formula	symmetry	system	functional	remark	result
clean Pd(111) surface	-	N atom (bonded to 2 C and Si, and to Pd of the surface) of intact adsorbed SiMe3(NMe2), coverage 0.95 per nm²	PBEsol ΔSCF on r²SCAN+rVV10 geometries	not checked against measurements	core-level N 1s binding-energy shift (relative to N bonded to 2 C and Si in gaseous SiMe3(NMe2), after adding the adsorbate-free surface's work function) 0.35 eV
interstitial H near the interface of SiO2 on relaxed Si0.25Ge0.75(001)	-	8.7 Å into the Si0.25Ge0.75 from interface 1, bonded to 1 Ge + 1 Si at charge +1, bonded to 1 Si at charge -1, Fermi level at the VBM of Si0.25Ge0.75, against H2 molecules	HISS	one site in one model; not checked against measurements	formation energy (charge 0) 1.85 eV
CH₃CH* dissociation to CH₃C* + H* on the RuAl(110) surface exposing both Al and Ru	-	-	r²SCAN+rVV10//rev-vdW-DF2	not checked against measurements; the slab's lower magnetic state isn't used	reaction energy (each species adsorbed separately) -0.92 eV
rutile TiO2 with 2 Ga for Ti and 1 Mo for Ti in 16 formula units	-	lowest arrangement found, stress-free, space group Cm, the ideal rutile cell's axes a ≤ b	GGA-PBEsol	the same calculation in r2SCAN+rVV10 missed its lab check; functionals disagree on whether it's polar; the cell is polar, so this may be a frozen ferroelectric's response; undoped rutile TiO2 comes out much too soft	soft-mode frequency along a 48 cm-1; soft-mode frequency along b 48 cm-1; soft-mode frequency along c 58 cm-1; soft-mode share of the ionic permittivity along a 0.38; soft-mode share of the ionic permittivity along b 0.38; soft-mode share of the ionic permittivity along c 0.45
bare (0001) β-Si₃N₄	-	Si atom (in C6H18N3Si; bonded to H and 3 N, and to N of the surface) of reacted SiH(NMe2)3 (split into C6H18N3Si (on N and Si) and H (on N)), coverage 0.67 per nm²	PBEsol ΔSCF on r²SCAN+rVV10 geometries	its lab check passed, but had no case like this; the surface is metastable, as it has a lower form; other products may be lower	core-level Si 2p3/2 binding energy (from the vacuum level of the adsorbate-free surface, calibrated to one measured line) 107.29 eV; core-level Si 2p3/2 binding-energy shift (relative to the substrate's own line) 0.57 eV
monoclinic ZrO2	P21/c	N on O's site next to Nb on Zr's site, charge +1, spin 1/2, on the O site with 3 Zr at a mean 2.09 Å, about C1 symmetry, nucleus: Zr with 6 O at 2.06 to 2.25 Å and 1 N at 2.19 Å, 2.19 Å from the atom with the most spin	DD-PBE0 on HSE06 geometries	this charge is never the stable one	net spin on the atom (in its Voronoi cell) 0.002 electrons
clean Mo(110) surface	-	band of the symmetric Mo-C stretch of CH3 bonded to three Mo (mixed with the rock of CH3 bonded to three Mo; one mode per cell) at the reacting site before the step Me* → CH2* + H* (earlier: Me is adsorbed alone), 1.1 nm² cell	r²SCAN+rVV10	-	mean length of the stretching bonds 2.344 Å; Cartesian force constant between the bond's two atoms (along the bond) 3.6 eV/Å²; share of the named motion in the band 77 %
monoclinic hafnium oxide	P2₁/c	F_O-In_Hf complex, on the O site with 3 Hf neighbours at a mean 2.08 Å, net spin 1 μB at charge -1 and 0 μB at charge -2	HSE	one charge is never the lowest (negative U); it has rearranged away from the named sites; one vibration describes it poorly; such values missed their lab check	Huang Rhys factor (charge -1, from the geometry of charge -2) 94; effective phonon energy (charge -1, along the -1/-2 configuration coordinate) 22 meV; effective phonon energy (charge -2, along the -1/-2 configuration coordinate) 24 meV
silicon	Fd-3m	substitutional Te on the Si site at a perfect 60° dislocation, Burgers vector 1/2⟨110⟩, line along ⟨110⟩, glide plane (111), core structure: glide set, with a 5/7 ring and its core atoms paired along the line, one defect per 15.4 Å of line	HSE06 on r²SCAN geometries	the same calculation in r2SCAN missed its lab check	binding energy to the dislocation (positive if they attract, Fermi level at mid-gap, charge +1 at the core and +2 in the bulk) 0.80 eV; binding energy to the dislocation (positive if they attract, charge +2) 0.43 eV; binding energy to the dislocation (positive if they attract, charge +1) 0.99 eV; binding energy to the dislocation (positive if they attract, charge 0) 1.30 eV
Hf_Si in Ti₅Si₃(0001) (Si/Ti-terminated, site depth 5.1 Å)	-	-	rev-vdW-DF2	this method missed its lab check on pure metals	substitution energy (Hf taken from solid Hf, Si returned to solid Si) 3.75 eV
bare Ti(0001)	-	ordered monolayer of the amine C8H19N (R-NH2 → RNH2*, R = octyl), 5.39 molecules per nm², 2 per cell	BEEF-vdW on rev-vdW-DF2 geometries	not checked against measurements; r2SCAN+rVV10's magnetism here may be an artefact; without spin, though the layer may be magnetic	reaction energy per molecule (from the uncoated surface and the gas, negative if favourable) -1.11 eV
normal spinel magnesium aluminate	-	Au_Mg	DD-RSH-CAM	this method missed its lab check on levels	zero phonon line (electron capture at charge 0) 4.80 eV; relaxation energy (electron capture at charge 0) 1.24 eV; mean phonon energy (electron capture at charge 0) 83 meV; classical barrier to nonradiative capture (electron capture at charge 0) 2.56 eV; emission peak if radiative (electron capture at charge 0) 3.56 eV; emission width at 300 K (electron capture at charge 0) 0.79 eV